Relaxed structures from a DFT study of N on Si's site near the interface of SiO2 on Si(001)

They can include metastable forms and reference structures, such as a clean host or a free molecule. Learned potentials proposed many of the starting structures, and made any amorphous part.

A periodic cell (H6NO86Si165, charge +1), relaxed in HSE06:
258
Lattice="12.1738 0 0 0 12.1738 0 -0.3008 0.1299 29.8115" pbc="T T T"
O 0.965 8.191 0.076
Si 9.37 11.283 0.137
O 3.815 1.499 0.301
O 5.9 5.711 0.381
Si 2.518 8.651 0.465
O 10.372 10.075 0.496
Si 2.299 0.911 0.577
Si 5.266 2.228 0.552
Si 4.676 4.611 0.647
Si 7.078 10.707 0.639
Si 11.876 3.942 0.699
Si 7.337 6.533 0.719
Si 11.676 7.64 0.691
Si 9.553 3.279 0.876
O 9.936 0.302 1.065
Si 2.397 10.899 1.696
Si 6.098 0.326 1.898
Si 1.169 2.555 1.906
Si 7.098 8.622 1.883
Si 10.887 9.447 1.935
Si 8.45 4.985 2.047
N 3.805 5.065 2.073
Si 12.04 5.854 2.061
Si 3.435 6.883 2.136
Si 9.716 1.433 2.228
Si 2.907 3.766 3.03
Si 0.502 10.498 3.138
Si 4.187 11.717 3.124
Si 5.256 8.023 3.242
Si 8.969 9.115 3.295
Si 7.83 0.752 3.418
Si 11.635 1.909 3.444
Si 10.219 5.59 3.484
Si 1.553 6.759 3.472
Si 6.939 4.447 3.686
Si 3.581 1.549 4.361
Si 1.037 8.721 4.617
Si 4.718 9.899 4.59
Si 8.418 11.001 4.644
Si -0.034 0.036 4.687
Si 10.862 3.721 4.743
Si 5.933 6.273 4.7
Si 7.206 2.476 4.843
Si 2.248 5.04 4.842
Si 9.601 7.42 4.777
Si 1.825 0.787 5.9
Si 5.276 1.917 6.003
Si 2.912 9.265 5.97
Si 6.566 10.419 5.987
Si 10.256 11.623 6.005
Si 9.069 3.137 6.13
Si 0.459 4.343 6.138
Si 4.151 5.597 6.087
Si 7.797 6.778 6.108
Si 11.46 8.061 6.059
Si 5.944 0.079 7.347
Si 2.359 11.116 7.317
Si 9.646 1.254 7.402
Si 1.123 2.491 7.39
Si 4.756 3.74 7.398
Si 12.061 6.217 7.415
Si 3.54 7.453 7.386
Si 7.167 8.63 7.416
Si 10.838 9.85 7.43
Si 8.413 4.954 7.456
Si 7.782 0.686 8.716
Si 11.471 1.894 8.75
Si 1.73 6.799 8.749
Si 0.528 10.494 8.712
Si 4.15 11.642 8.737
Si 2.936 3.131 8.75
Si 6.573 4.325 8.778
Si 10.253 5.582 8.78
Si 5.362 8.003 8.779
Si 9.012 9.211 8.777
Si -0.097 0.099 10.122
Si 3.548 1.3 10.096
Si 7.213 2.501 10.112
Si 10.883 3.735 10.108
Si 2.353 4.96 10.105
Si 5.964 6.152 10.137
Si 9.61 7.37 10.14
Si 1.108 8.638 10.064
Si 4.758 9.833 10.112
Si 8.394 11.055 10.1
Si 5.377 1.887 11.449
Si 11.468 7.991 11.434
Si 2.927 9.191 11.434
Si 10.232 11.667 11.448
Si 1.73 0.706 11.478
Si 9.046 3.141 11.46
Si 0.556 4.319 11.466
Si 4.149 5.541 11.517
Si 7.795 6.726 11.51
Si 6.582 10.447 11.463
Si 5.979 0.092 12.833
Si 9.661 1.335 12.817
Si 4.79 3.68 12.844
Si -0.047 6.154 12.783
Si 3.511 7.393 12.841
Si 7.166 8.595 12.78
Si 10.811 9.81 12.759
Si 2.314 11.005 12.766
Si 1.177 2.524 12.887
Si 8.429 4.901 12.91
Si 8.974 9.233 14.107
Si 0.483 10.353 14.08
Si 4.126 11.586 14.126
Si 7.816 0.779 14.162
Si 11.486 1.929 14.197
Si 10.35 5.547 14.162
Si 1.72 6.729 14.232
Si 5.357 8.011 14.151
Si 3.041 3.041 14.283
Si 6.565 4.251 14.273
Si 9.71 7.432 15.411
Si 8.364 11.094 15.432
Si -0.112 12.178 15.407
Si 5.965 6.192 15.471
Si 1.041 8.57 15.548
Si 4.764 9.811 15.534
Si 3.585 1.126 15.625
Si 10.922 3.744 15.611
Si 2.49 4.926 15.585
Si 7.133 2.416 15.749
Si 7.937 6.615 16.626
Si 10.279 11.451 16.72
Si 1.77 0.112 16.787
Si 2.831 9.364 16.809
Si 6.435 10.942 16.768
Si 8.888 3.583 16.859
Si 0.682 4.332 16.92
Si 11.243 8.472 16.876
Si 5.527 1.051 17.005
Si 4.298 5.59 16.993
O 8.294 5.091 17.098
O 10.734 9.969 17.236
O 2.321 10.834 17.297
O 0.383 5.773 17.605
H 4.783 4.352 17.67
H 10.039 0.153 17.895
O 7.844 7.65 17.878
O 3.083 8.426 18.141
O 1.252 0.767 18.179
O 1.073 3.344 18.158
O 6.871 10.165 18.158
O 9.249 3.119 18.384
O 11.334 7.841 18.377
Si 4.151 7.301 18.644
Si 11.703 6.35 18.846
Si 7.028 8.684 18.8
Si 1.591 2.086 19.027
O 10.366 5.476 19.016
O 5.544 8.07 18.951
Si 4.596 1.296 19.227
O 3.2 2.159 19.234
Si 9.675 4.135 19.582
O 4.297 11.976 19.822
O 3.732 6.697 20.116
O 5.619 2.055 20.223
O 0.427 6.34 20.167
O 7.838 8.808 20.187
O 0.788 1.966 20.424
O 8.394 4.579 20.424
O 10.765 3.383 20.465
H 2.141 10.925 20.641
O 6.078 5.681 20.777
O 10.589 0.837 21.089
O 8.002 1.432 21.114
H 2.466 7.915 21.079
O 8.704 11.114 21.119
Si 3.474 11.322 21.086
Si 11.534 2.161 21.15
Si 4.709 6.3 21.372
Si 6.548 1.973 21.542
Si 7.265 4.871 21.511
Si 8.133 9.662 21.529
Si 9.126 0.399 21.64
Si 0.573 6.953 21.65
O 1.775 8.02 21.738
O 4.248 10.04 21.698
O 11.377 7.702 22.028
O 6.711 3.476 22.116
O 5.054 7.625 22.216
O 3.371 0.265 22.254
O 4.014 5.152 22.27
O 6.746 9.73 22.339
O 9.229 9.017 22.504
O 0.783 5.698 22.646
Si 5.256 9.181 22.608
O 5.878 1.023 22.682
O 11.772 2.591 22.689
O 7.786 5.783 22.742
O 3.903 2.597 23.201
O 9.953 4.478 23.201
Si 10.421 8.213 23.203
O 9.1 0.466 23.256
Si 4.352 1.053 23.258
Si 3.888 4.159 23.543
Si 11.014 3.441 23.835
Si 8.975 5.604 23.819
O 9.782 6.974 24.024
O 2.466 4.441 24.232
Si 1.094 5.256 24.157
O 5.014 9.336 24.213
O 11.286 9.074 24.273
O 11.366 0.134 24.468
Si 9.923 0.845 24.58
O 5.061 4.453 24.628
O 4.26 0.356 24.731
O -0.077 4.271 24.695
O 10.162 2.43 24.758
O 1.738 11.831 25.035
O 1.194 6.561 25.085
O 4.834 6.968 25.173
O 8.419 5.144 25.253
Si 5.459 8.422 25.477
O 7.082 8.416 25.643
Si 0.25 12.018 25.638
Si 4.962 5.511 25.843
Si 3.122 12.147 25.822
O 9.139 0.332 25.875
Si 11.202 9.245 25.885
O 9.62 9.249 26.198
O -0.25 10.633 26.343
Si 1.175 7.258 26.531
O 0.333 1.17 26.604
O 2.295 8.423 26.555
Si 7.786 5.021 26.713
O 3.695 5.101 26.734
O -0.259 8.011 26.679
Si 8.088 9.171 26.669
O 2.93 1.271 26.781
O 6.28 5.593 26.766
O 7.526 10.678 26.845
O 3.342 10.898 26.835
O 4.853 8.881 26.913
O 7.613 3.466 27.083
Si 8.345 12.03 27.168
Si 3.36 9.355 27.322
Si 1.566 1.812 27.468
O 1.723 3.435 27.573
O 7.329 0.98 27.7
O 1.482 6.101 27.655
Si 2.526 4.842 27.801
O 8.708 5.82 27.789
O 8.099 8.403 28.093
Si 7.319 2.469 28.3
O 9.361 11.742 28.392
Si 8.658 7.074 28.835
O 1.3 1.152 28.927
O 3.065 9.16 28.918
O 5.863 2.584 29.004
H -0.218 4.444 29.126
O 3.266 4.831 29.248
H 6.017 10.642 29.189
O 8.477 2.793 29.379
O 10.165 7.358 29.435

A periodic cell (H6NO86Si165, net moment 1 μB), relaxed in HSE06:
258
Lattice="12.1738 0 0 0 12.1738 0 -0.3008 0.1299 29.8115" pbc="T T T"
Si 9.359 11.361 0.141
O 3.769 1.424 0.252
O 5.76 6.765 0.444
Si 2.24 0.87 0.55
Si 2.394 8.77 0.497
Si 5.179 2.217 0.602
Si 11.636 7.736 0.622
O 10.399 10.208 0.562
Si 11.842 3.928 0.671
Si 7.11 10.781 0.714
Si 7.412 6.912 0.775
O 9.9 0.47 0.948
Si 9.484 3.389 0.876
Si 4.044 4.274 1.186
N 2.936 7.417 1.493
Si 4.546 6.652 1.602
Si 2.381 10.917 1.683
Si 6.065 0.351 1.929
Si 1.022 2.423 1.893
Si 12.088 5.903 1.899
Si 8.36 5.108 1.992
Si 10.95 9.519 1.959
Si 7.349 8.831 2.072
Si 9.631 1.499 2.199
Si 1.863 6.853 2.879
Si 2.877 3.287 3.06
Si 4.206 11.613 3.105
Si 0.563 10.509 3.156
Si 10.255 5.619 3.346
Si 5.572 7.946 3.339
Si 7.812 0.757 3.428
Si 11.54 1.851 3.436
Si 6.707 4.358 3.43
Si 9.165 9.222 3.434
Si 3.581 1.36 4.406
Si 1.21 8.61 4.427
Si 2.46 5.107 4.461
Si 4.797 9.815 4.558
Si -0.025 0.025 4.698
Si 10.909 3.77 4.661
Si 8.486 11.067 4.704
Si 7.253 2.548 4.776
Si 6.152 6.19 4.755
Si 9.723 7.391 4.763
Si 1.837 0.737 5.921
Si 5.344 1.903 5.947
Si 0.625 4.458 5.895
Si 2.973 9.219 5.909
Si 4.23 5.594 5.963
Si 11.624 8.017 5.956
Si 6.622 10.403 5.976
Si 9.121 3.15 6.068
Si 7.937 6.766 6.133
Si 10.313 11.646 6.054
Si 6.002 0.078 7.315
Si 1.202 2.582 7.263
Si 4.796 3.739 7.321
Si 0 6.195 7.341
Si 3.606 7.413 7.321
Si 2.401 11.06 7.288
Si 9.717 1.308 7.39
Si 7.256 8.617 7.397
Si 10.943 9.805 7.361
Si 8.511 4.933 7.454
Si 7.846 0.691 8.684
Si 11.566 1.954 8.683
Si 2.993 3.138 8.693
Si 6.624 4.318 8.72
Si 10.363 5.564 8.739
Si 1.809 6.783 8.711
Si 5.426 7.98 8.727
Si 9.108 9.195 8.734
Si 0.588 10.465 8.693
Si 4.201 11.626 8.694
Si 3.59 1.294 10.046
Si 1.169 8.613 10.042
Si -0.027 0.123 10.053
Si 7.253 2.501 10.078
Si 10.96 3.739 10.097
Si 2.413 4.95 10.078
Si 6.019 6.135 10.099
Si 9.689 7.351 10.099
Si 4.816 9.813 10.067
Si 8.476 11.05 10.053
Si 1.783 0.702 11.444
Si 5.417 1.88 11.415
Si 9.096 3.14 11.427
Si 11.527 7.978 11.416
Si 2.988 9.179 11.406
Si 6.647 10.433 11.413
Si 10.302 11.684 11.402
Si 0.622 4.318 11.458
Si 4.207 5.53 11.492
Si 7.857 6.713 11.466
Si 7.222 8.583 12.742
Si 10.868 9.815 12.721
Si 2.366 10.997 12.734
Si 6.026 0.077 12.794
Si 9.706 1.332 12.79
Si 4.83 3.667 12.825
Si 0 6.147 12.777
Si 3.562 7.381 12.819
Si 1.227 2.513 12.869
Si 8.473 4.895 12.885
Si 7.854 0.769 14.139
Si 5.409 8.004 14.125
Si 9.024 9.235 14.074
Si 0.535 10.345 14.055
Si 4.173 11.576 14.104
Si 11.528 1.924 14.177
Si 10.385 5.543 14.151
Si 1.769 6.72 14.222
Si 3.082 3.031 14.276
Si 6.604 4.246 14.254
Si 9.739 7.435 15.398
Si 8.396 11.084 15.417
Si -0.07 12.166 15.384
Si 5.994 6.188 15.459
Si 1.082 8.562 15.533
Si 4.801 9.797 15.515
Si 3.621 1.111 15.616
Si 10.948 3.734 15.597
Si 2.517 4.912 15.586
Si 7.162 2.405 15.733
Si 7.961 6.622 16.62
Si 10.318 11.44 16.694
Si 1.803 0.092 16.781
Si 8.91 3.58 16.847
Si 2.869 9.343 16.803
Si 6.463 10.927 16.761
Si 0.698 4.316 16.916
Si 11.281 8.463 16.863
Si 5.553 1.042 17.012
Si 4.329 5.575 16.991
O 8.329 5.095 17.076
O 10.777 9.962 17.227
O 2.366 10.816 17.292
O 0.397 5.742 17.634
H 4.828 4.334 17.655
H 10.079 0.15 17.864
O 7.854 7.633 17.895
O 1.068 3.307 18.144
O 3.107 8.4 18.139
O 1.27 0.731 18.18
O 6.873 10.138 18.155
O 9.239 3.133 18.387
O 11.37 7.832 18.367
Si 4.158 7.266 18.666
Si 7.027 8.665 18.814
Si 11.707 6.339 18.856
Si 1.578 2.058 19.027
O 10.351 5.492 19.026
O 5.549 8.037 18.981
Si 4.593 1.298 19.239
O 3.185 2.144 19.246
Si 9.654 4.15 19.586
O 4.305 11.979 19.846
O 3.718 6.661 20.14
O 0.408 6.321 20.196
O 7.814 8.808 20.214
O 5.584 2.078 20.255
O 0.752 1.952 20.416
O 8.373 4.592 20.436
O 10.742 3.393 20.469
H 2.126 10.968 20.655
O 6.038 5.647 20.805
O 10.553 0.85 21.116
O 7.958 1.416 21.108
H 2.421 7.943 21.07
Si 3.46 11.352 21.109
Si 11.505 2.171 21.158
O 8.677 11.108 21.155
Si 4.682 6.279 21.417
Si 7.246 4.867 21.534
Si 6.52 1.974 21.569
Si 8.092 9.659 21.562
Si 9.088 0.403 21.659
Si 0.538 6.973 21.666
O 1.725 8.059 21.722
O 4.21 10.061 21.733
O 11.322 7.702 22.015
O 6.718 3.468 22.153
O 5.027 7.629 22.22
O 3.351 0.314 22.26
O 4.029 5.166 22.393
O 6.701 9.73 22.372
O 9.182 9.011 22.541
Si 5.208 9.179 22.634
O 5.849 1.031 22.714
O 11.745 2.628 22.69
O 0.771 5.763 22.71
O 7.74 5.798 22.763
O 9.87 4.47 23.236
Si 10.386 8.202 23.214
O 9.039 0.496 23.271
Si 4.326 1.064 23.302
O 3.905 2.618 23.305
Si 3.847 4.177 23.672
Si 10.97 3.459 23.844
Si 8.91 5.611 23.862
O 9.755 6.963 24.04
Si 1.044 5.29 24.22
O 4.913 9.295 24.23
O 2.393 4.439 24.293
O 11.282 9.044 24.27
O 11.293 0.108 24.465
Si 9.871 0.859 24.596
O 4.209 0.316 24.748
O -0.15 4.312 24.71
O 10.147 2.435 24.77
O 4.919 4.458 24.857
O 1.675 11.815 25.025
O 1.166 6.559 25.188
O 8.324 5.197 25.298
O 4.661 6.964 25.329
Si 5.347 8.416 25.525
O 6.978 8.432 25.626
Si 0.186 12.001 25.632
Si 3.049 12.135 25.834
O 9.072 0.399 25.894
Si 11.136 9.237 25.88
Si 4.827 5.533 26.067
O 9.534 9.286 26.094
O 11.865 10.618 26.342
O 0.259 1.158 26.584
Si 1.088 7.25 26.639
Si 8.005 9.236 26.597
O 2.854 1.288 26.748
O 11.817 8.004 26.703
O 2.208 8.415 26.692
Si 7.707 5.089 26.776
O 7.441 10.745 26.757
O 6.212 5.682 26.874
O 4.782 8.944 26.949
O 3.224 10.908 26.883
O 7.513 3.531 27.126
O 3.658 5.122 27.102
Si 8.263 12.074 27.171
Si 3.29 9.373 27.406
Si 1.487 1.797 27.459
O 1.613 3.417 27.572
O 7.27 1.031 27.737
O 8.64 5.905 27.829
O 1.353 6.088 27.769
Si 2.359 4.806 28.028
O 8.048 8.51 28.03
Si 7.254 2.524 28.351
O 9.288 11.706 28.362
Si 8.622 7.217 28.814
O 1.243 1.089 28.895
O 3.064 9.177 29.009
O 5.815 2.649 29.095
H -0.277 4.265 29.06
O 10.143 7.516 29.343
H 6.05 10.546 29.3
O 8.453 2.845 29.374
O 2.799 4.65 29.593
O 0.569 8.512 29.797

A periodic cell (H6NO86Si165, charge -1), relaxed in HSE06:
258
Lattice="12.1738 0 0 0 12.1738 0 -0.3008 0.1299 29.8115" pbc="T T T"
O 0.868 8.384 -0.002
O 3.773 1.396 0.242
Si 9.356 11.361 0.165
O 5.77 6.76 0.455
Si 2.392 8.769 0.518
Si 2.238 0.875 0.563
Si 5.163 2.228 0.606
Si 11.636 7.735 0.64
O 10.406 10.214 0.579
Si 11.833 3.927 0.697
Si 7.108 10.78 0.741
Si 7.423 6.882 0.815
Si 9.462 3.412 0.91
O 9.896 0.478 0.957
Si 4.093 4.274 1.214
N 2.938 7.421 1.509
Si 4.549 6.631 1.607
Si 2.381 10.92 1.695
Si 6.067 0.367 1.939
Si 1.044 2.44 1.916
Si 12.077 5.904 1.92
Si 10.949 9.518 1.977
Si 8.284 5.066 2.078
Si 7.345 8.82 2.087
Si 9.626 1.507 2.211
Si 1.866 6.845 2.887
Si 2.925 3.287 3.071
Si 4.214 11.613 3.115
Si 6.391 4.261 3.231
Si 0.566 10.505 3.171
Si 10.225 5.612 3.346
Si 11.546 1.855 3.439
Si 5.581 7.909 3.361
Si 9.16 9.222 3.449
Si 7.804 0.788 3.452
Si 3.593 1.36 4.421
Si 1.217 8.604 4.436
Si 2.481 5.102 4.469
Si 4.808 9.801 4.555
Si -0.021 0.029 4.704
Si 7.231 2.644 4.716
Si 10.912 3.776 4.667
Si 6.196 6.098 4.7
Si 8.484 11.08 4.705
Si 9.726 7.386 4.772
Si 1.845 0.734 5.926
Si 5.378 1.91 5.935
Si 0.635 4.456 5.892
Si 4.266 5.6 5.949
Si 2.984 9.217 5.912
Si 9.1 3.152 6.044
Si 11.627 8.015 5.96
Si 6.626 10.4 5.979
Si 7.922 6.749 6.115
Si 10.315 11.648 6.057
Si 6.009 0.083 7.31
Si 1.207 2.582 7.265
Si 4.802 3.737 7.312
Si 0.008 6.192 7.342
Si 3.62 7.405 7.317
Si 2.406 11.057 7.291
Si 9.712 1.32 7.377
Si 8.522 4.933 7.448
Si 7.261 8.603 7.385
Si 10.946 9.805 7.363
Si 7.853 0.69 8.681
Si 11.563 1.953 8.676
Si 3.002 3.138 8.69
Si 6.631 4.317 8.713
Si 10.368 5.561 8.737
Si 1.819 6.781 8.707
Si 5.433 7.98 8.725
Si 9.107 9.191 8.729
Si 0.592 10.463 8.695
Si 4.21 11.628 8.692
Si -0.025 0.125 10.05
Si 3.595 1.294 10.044
Si 1.175 8.609 10.04
Si 8.481 11.047 10.049
Si 7.258 2.501 10.074
Si 10.966 3.737 10.096
Si 2.42 4.948 10.076
Si 6.026 6.132 10.095
Si 9.695 7.349 10.097
Si 4.822 9.813 10.064
Si 1.787 0.701 11.442
Si 5.423 1.879 11.414
Si 9.1 3.138 11.425
Si 11.532 7.976 11.415
Si 2.994 9.178 11.404
Si 6.653 10.433 11.412
Si 10.306 11.681 11.4
Si 0.627 4.316 11.457
Si 4.213 5.529 11.49
Si 7.862 6.711 11.464
Si 7.227 8.582 12.741
Si 10.874 9.814 12.72
Si 2.369 10.997 12.732
Si 6.03 0.076 12.793
Si 9.709 1.331 12.789
Si 4.835 3.666 12.825
Si 0.004 6.145 12.777
Si 3.567 7.38 12.818
Si 1.231 2.512 12.869
Si 8.478 4.893 12.884
Si 7.858 0.768 14.14
Si 5.413 8.003 14.124
Si 9.029 9.234 14.074
Si 0.54 10.345 14.055
Si 4.176 11.576 14.104
Si 11.532 1.923 14.178
Si 10.389 5.542 14.152
Si 1.774 6.72 14.221
Si 3.086 3.03 14.277
Si 6.608 4.245 14.254
Si 9.743 7.434 15.399
Si 8.399 11.082 15.418
Si -0.066 12.165 15.385
Si 5.999 6.187 15.46
Si 1.086 8.561 15.533
Si 4.804 9.796 15.516
Si 3.624 1.109 15.618
Si 10.951 3.733 15.6
Si 2.519 4.911 15.588
Si 7.166 2.405 15.734
Si 7.965 6.621 16.621
Si 10.322 11.437 16.693
Si 1.806 0.09 16.783
Si 8.912 3.58 16.849
Si 2.873 9.343 16.804
Si 6.465 10.925 16.762
Si 0.701 4.314 16.919
Si 11.284 8.461 16.862
Si 5.556 1.041 17.014
Si 4.333 5.575 16.991
O 8.332 5.095 17.084
O 10.78 9.96 17.231
O 2.368 10.815 17.298
O 0.401 5.736 17.645
H 4.83 4.338 17.664
H 10.084 0.146 17.866
O 7.858 7.631 17.9
O 1.073 3.305 18.149
O 3.112 8.4 18.143
O 1.273 0.727 18.185
O 6.876 10.137 18.159
O 9.239 3.133 18.392
O 11.372 7.83 18.369
Si 4.162 7.266 18.666
Si 7.03 8.664 18.816
Si 11.707 6.339 18.861
Si 1.579 2.054 19.031
O 10.351 5.493 19.035
O 5.553 8.037 18.986
Si 4.596 1.294 19.243
O 3.186 2.139 19.256
Si 9.653 4.15 19.59
O 4.309 11.976 19.855
O 3.721 6.662 20.142
O 0.404 6.324 20.205
O 7.817 8.808 20.217
O 5.586 2.074 20.261
O 0.75 1.949 20.419
O 8.374 4.589 20.445
O 10.741 3.391 20.473
H 2.128 10.968 20.662
O 6.042 5.65 20.812
O 10.552 0.849 21.126
O 7.958 1.415 21.123
H 2.423 7.931 21.069
Si 3.462 11.351 21.117
Si 11.505 2.17 21.165
O 8.677 11.108 21.164
Si 4.683 6.279 21.421
Si 7.248 4.867 21.543
Si 6.517 1.973 21.578
Si 8.092 9.656 21.567
Si 9.088 0.401 21.673
Si 0.536 6.975 21.675
O 1.732 8.054 21.724
O 4.209 10.06 21.744
O 11.328 7.715 22.024
O 6.715 3.468 22.158
O 5.025 7.628 22.226
O 3.35 0.314 22.267
O 4.028 5.162 22.391
O 6.7 9.728 22.375
O 9.18 9.007 22.546
Si 5.207 9.178 22.645
O 5.845 1.032 22.724
O 11.745 2.63 22.695
O 0.762 5.763 22.716
O 7.742 5.795 22.772
O 9.867 4.466 23.245
Si 10.386 8.204 23.226
O 9.041 0.488 23.284
Si 4.321 1.065 23.314
O 3.9 2.619 23.308
Si 3.846 4.179 23.676
Si 10.969 3.456 23.853
Si 8.91 5.608 23.876
O 9.759 6.959 24.043
Si 1.041 5.294 24.229
O 4.917 9.295 24.239
O 2.391 4.444 24.291
O 11.273 9.051 24.282
O 11.299 0.108 24.469
Si 9.875 0.851 24.61
O -0.15 4.311 24.716
O 4.204 0.317 24.757
O 10.146 2.43 24.775
O 4.922 4.463 24.853
O 1.675 11.809 25.037
O 1.16 6.566 25.188
O 8.325 5.197 25.31
O 4.665 6.964 25.328
Si 5.349 8.415 25.539
O 6.979 8.435 25.641
Si 0.187 12.001 25.645
O 9.084 0.386 25.908
Si 11.131 9.238 25.896
Si 3.046 12.134 25.85
Si 4.825 5.533 26.072
O 9.53 9.282 26.111
O 11.859 10.621 26.352
O 0.259 1.161 26.589
Si 1.089 7.25 26.648
Si 8.002 9.235 26.624
O 11.817 8.005 26.708
O 2.207 8.418 26.693
O 2.849 1.287 26.757
Si 7.709 5.093 26.795
O 7.442 10.746 26.769
O 6.211 5.683 26.875
O 3.228 10.905 26.891
O 4.779 8.941 26.959
O 7.516 3.536 27.141
O 3.648 5.122 27.088
Si 8.268 12.073 27.192
Si 3.288 9.37 27.422
Si 1.484 1.802 27.475
O 1.609 3.42 27.566
O 7.282 1.041 27.739
O 8.64 5.917 27.836
O 1.352 6.087 27.767
Si 2.362 4.804 28.044
O 8.041 8.508 28.053
Si 7.254 2.529 28.372
O 9.288 11.699 28.38
Si 8.619 7.216 28.847
O 1.233 1.093 28.905
O 3.058 9.174 29.019
O 5.807 2.641 29.093
H -0.287 4.264 29.084
O 10.147 7.526 29.349
H 6.058 10.548 29.319
O 8.447 2.856 29.395
O 2.81 4.652 29.591
